With DFT-HSE06, we obtain for Cs2V2TeSSe4 [P1] a volume of 32.9 Å³ per atom.
With DFT (LDA), we obtain for trigonal GeS$_3$Se$_3$Sn$_2$ [P3m1] a volume of 22.4 Å³ per atom.